Q: What does r²SCAN give for the (112) surface of Sc3In(AsO4)4 in P-4m2?
A: The surface energy is 1.6 J/m2.